a (0 0 1)-oriented AlNiSc surface [Cmcm] (spin polarisation off) was studied in r2SCAN, where its γ<sub>surf</sub> equals 1.76 J/m². Within r2SCAN, a (1 0 1)-oriented Ba<sub>2</sub>PdSi surface [P2<sub>1</sub>/m] is found to have an E<sub>vac</sub> − E<sub>F</sub> of 2.32 eV. CaLaCoCuGe2N2 [Pmm2] was studied in r2SCAN (remark: the magnetic order is undecided), where its largest local moment equals 0.92 μB, its magnetization equals 0.00 T, its absolute value of the spin polarization at E<sub>F</sub> equals 0.00 % and its energy gain of the FM state over the most stable alternative spin configuration equals -2 meV per magnetic atom. Within HSE06, O<sub>9</sub>Si<sub>4</sub>Sr [C2/m] is found to have a calculated minimum direct energy gap of 6.69 eV. C<sub>3</sub>Ta<sub>2</sub>Zr [C2/m] was studied in PBEsol, where its density ρ equals 11.82 g/cm^3, its energy above the lowest-energy combination of other phases equals -1 meV per atom and its total DOS at the Fermi energy equals 0.27 per eV per atom. As<sub>12</sub>BCd<sub>7</sub>GaP<sub>4</sub>Si<sub>7</sub> [P1] was studied in B3LYP, where its density ρ equals 4.62 g/cm^3 and its energy above the lowest-energy combination of other phases equals 80 meV per atom. Within r2SCAN, a (0 0 1)-oriented Hf<sub>4</sub>N<sub>4</sub>Zr surface [I4/m] is found to have an E<sub>vac</sub> − E<sub>F</sub> of 2.58 eV. Within PBEsol, Pt<sub>8</sub>SbSi<sub>7</sub>Ti<sub>8</sub> [F-43m] is found to have a K<sub>0</sub> of 175 GPa. InLu<sub>2</sub>Na<sub>3</sub>P<sub>6</sub>S<sub>18</sub> [C2] (spin polarisation off) was studied in r2SCAN+rVV10, where its E<sub>f</sub> equals -0.91 eV atom⁻¹. a (11-22)-oriented BHf<sub>5</sub>Si<sub>3</sub> surface [P6<sub>3</sub>/mcm] was studied in r2SCAN, where its E<sub>vac</sub> − E<sub>F</sub> equals 3.80 eV. InMn<sub>2</sub>Pd<sub>5</sub> [Pbam] was studied in r2SCAN, where its density ρ equals 10.14 g/cm^3, its energy above the lowest-energy combination of other phases equals 1 meV per atom, its crystal binding energy relative to isolated atoms equals 4.20 eV atom⁻¹ and its total DOS at the Fermi energy equals 0.22 per eV per atom. BiScTh [I4/mmm] was studied in r2SCAN+rVV10, where its calculated band gap equals 0.00 eV.